compound; space group; method; net magnetic moment [μB/atom]
Li9Mg3Zn2; Immm; r2SCAN+rVV10; 0.00